Computed values

LAK on r2SCAN geometries gives an O atom (of a hydroxyl; neighbours In at 2.21 Å (which has 6 O), In at 2.25 Å (5 O), In at 2.37 Å (6 O); H at 1.000 Å; 1.0 Å from the defect) at interstitial H (charge +1; as a hydroxyl; nearest metals Zn at 2.3 Å, In at 2.6 Å, In at 2.7 Å, In at 2.8 Å and In at 2.9 Å) in amorphous indium gallium zinc oxide with an atomic ratio of In:Ga:Zn = 5:1:3 (remark: such values missed their lab check; a learned potential made the glass) an oxygen-17 quadrupolar coupling C_Q of -4.28 MHz and a η (EFG) of 0.25. LAK on r2SCAN geometries gives an O atom (bonded to 1 In, 1 Ga and 2 Zn; 2.26 Å from the defect) at an O vacancy (charge +2; the missing O was bonded to 3 In; nearest metals In at 2.2 Å, In at 2.5 Å, Ga at 2.7 Å, Zn at 2.7 Å and Zn at 2.8 Å) in amorphous indium gallium zinc oxide with an atomic ratio of In:Ga:Zn = 2:1:1 (remark: such values missed their lab check; a learned potential made the glass; includes a lasting rearrangement of the glass; the sign means little, as η is near 1) an oxygen-17 quadrupolar coupling C_Q of 2.81 MHz. HSE06 on r2SCAN geometries predicts that an O atom (bonded to 3 In; 2.70 Å from the defect) (the higher in coupling of 2 such) at an O vacancy (charge 0; the missing O was bonded to 3 In; nearest metals In at 1.8 Å, In at 2.3 Å, In at 2.3 Å, In at 3.1 Å and In at 3.6 Å) in amorphous In-Ga-Zn oxide (In:Ga:Zn = 10:1:1) (remark: such values missed their lab check; a learned potential made the glass; it may ionize in a larger cell) has an oxygen-17 quadrupolar coupling C_Q of 6.43 MHz. LAK on r2SCAN geometries predicts that an O atom (bonded to 2 In and 1 Ga; 3.49 Å from the defect) at an O vacancy holding one H (charge -1; as H on metal; the missing O was bonded to 2 In and 1 Ga; nearest metals In at 1.4 Å, In at 1.9 Å, Ga at 2.2 Å, In at 3.4 Å and In at 3.4 Å) in amorphous In-Ga oxide (In:Ga = 2:1) (remark: such values missed their lab check; a learned potential made the glass; metals trap two of the electrons, and in HSE06 such forms are almost never as stable as charge +1) has an oxygen-17 quadrupolar coupling C_Q of 5.48 MHz. LAK on r2SCAN geometries predicts that an O atom (bonded to 1 In, 2 Ga and 1 Zn; 2.89 Å from the defect) at an O vacancy (charge +2; the missing O was bonded to 1 In, 1 Ga and 1 Zn; nearest metals In at 1.9 Å, Zn at 2.0 Å, Ga at 2.5 Å, Ga at 3.1 Å and Ga at 3.3 Å) in melt-quenched amorphous InGaZnO$_4$ (quench rate 270 K/ps) (remark: such values missed their lab check; a learned potential made the glass) has an oxygen-17 quadrupolar coupling C_Q of 1.32 MHz. HSE06 on r2SCAN geometries predicts that an O atom (bonded to 1 In, 1 Ga and 2 Zn at 1.95 to 2.18 Å) in amorphous indium gallium zinc oxide with an atomic ratio of In:Ga:Zn = 3:1:2 (defect-free, melt-quenched sample 6) (remark: such values missed their lab check; a learned potential made the glass) has an oxygen-17 quadrupolar coupling C_Q of 0.85 MHz. r2SCAN with semicore states gives an O atom (bonded to 1 In and 3 Zn at 1.92 to 2.35 Å) in amorphous ternary oxide containing indium and zinc in a mole ratio of 1 to 1 (defect-free, melt-quenched sample 2) (remark: such values missed their lab check; a learned potential made the glass) an oxygen-17 quadrupolar coupling C_Q of 3.79 MHz. LAK on r2SCAN geometries gives an O atom (bonded to 1 Ga and 3 Zn; 3.53 Å from the defect) at an O vacancy holding two H (charge +2; as one H on metal and a hydroxyl; the missing O was bonded to 2 Ga and 1 Zn; nearest metals Ga at 1.4 Å, Zn at 1.9 Å, Ga at 2.3 Å, Zn at 3.6 Å and Zn at 3.6 Å) in amorphous ternary oxide containing gallium and zinc in a mole ratio of 1 to 5 (remark: such values missed their lab check; a learned potential made the glass; includes a lasting rearrangement of the glass) an oxygen-17 quadrupolar coupling C_Q of 1.42 MHz.